Calculations on the 2H polytype of WS2 (P63/mmc) with selenium replacing 6.25% of the sulfur (2.3×10²¹ dopant atoms per cm³) (periodically doped bulk layered solid, neutral dopants, cell held at the pristine r2SCAN+rVV10 size and shape, no spin-orbit interaction) with TASK on r2SCAN+rVV10 geometries (remark: not checked against measurements) yield a scattering potential of the dopant for conduction electrons (product of cell volume and r.m.s. matrix element, wave vector change 1.14 Å⁻¹, 0.01 eV from the band edge) of 5 eV Å³.

With TASK on r2SCAN geometries, we obtain for oxygen-doped silicon (Fd-3m) with a substitutional dopant concentration of 7.7×10²⁰ cm⁻³ (1.56 at.%) (periodic doping, neutral dopants in a C2v configuration, cell held at the pristine r2SCAN size and shape, no spin-orbit interaction) (remark: not checked against measurements) a scattering potential of the dopant for conduction electrons (product of cell volume and r.m.s. matrix element, wave vector change 0.58 Å⁻¹, 0.04 eV from the band edge) of 23 eV Å³.

Calculations on anatase TiO2 (I41/amd) with H at 1.56% of the O positions and a dopant density of 9.1 × 10²⁰ /cm³ (neutral dopants in a periodic supercell, undoped r2SCAN lattice parameters, without SOC) with r²SCAN (remark: not checked against measurements) yield a scattering potential of the dopant for conduction electrons (product of cell volume and r.m.s. matrix element, wave vector change 0.66 Å⁻¹, 0.12 eV from the band edge) of 10 eV Å³.

With r²SCAN, we obtain for CdS:Cl (wurtzite, P6₃mc) with Cl replacing 1.39% of the S atoms (2.8×10²⁰ cm⁻³) (neutral dopants in a periodic supercell, lattice constants fixed at the undoped r2SCAN+rVV10 values, without SOC) (remark: not checked against measurements) a scattering potential of the dopant for conduction electrons (product of cell volume and r.m.s. matrix element, wave vector change 0.31 Å⁻¹, 0.46 eV from the band edge) of 140 eV Å³.

Calculations on Pb-doped InAs (F-43m, 6.25% of In sites substituted, 1.1×10²¹ cm⁻³) (neutral dopants in a periodic supercell, lattice constants fixed at the undoped r2SCAN+rVV10 values, without SOC) with r²SCAN (remark: not checked against measurements; the doped cell's gap is inverted; its carriers are neither clearly free nor bound) yield a scattering potential of the dopant for conduction electrons (product of cell volume and r.m.s. matrix element, wave vector change 1.03 Å⁻¹, 1.19 eV from the band edge) of 170 eV Å³.

With r²SCAN, we obtain for InAlP2 in space group P-4m2 doped to 6.8×10²⁰ cm⁻³ with Te on the P sublattice (3.12% of sites) (non-SOC calculation, ordered alloy host at its undoped r2SCAN lattice constants, periodic neutral impurity array) (remark: not checked against measurements) a scattering potential of the dopant for conduction electrons (product of cell volume and r.m.s. matrix element, wave vector change 1.11 Å⁻¹, 0.14 eV from the band edge) of 91 eV Å³.

Calculations on anatase TiO2 (I41/amd) with Ta at 3.12% of the Ti positions and a dopant density of 9.1 × 10²⁰ /cm³ (neutral dopants in a periodic supercell, undoped r2SCAN lattice parameters, without SOC) with r²SCAN (remark: not checked against measurements) yield a scattering potential of the dopant for conduction electrons (product of cell volume and r.m.s. matrix element, wave vector change 0.66 Å⁻¹, 0.12 eV from the band edge) of 4 eV Å³.

With r²SCAN, we obtain for CdTe (F-43m) at a substitutional Cl doping level of 2.3×10²⁰ cm⁻³ (Te-site dopant fraction x = 1.56%) (neutral dopants in a periodic supercell, lattice constants fixed at the undoped r2SCAN+rVV10 values, without SOC) (remark: not checked against measurements) a scattering potential of the dopant for conduction electrons (product of cell volume and r.m.s. matrix element, wave vector change 0.42 Å⁻¹, 0.82 eV from the band edge) of 260 eV Å³.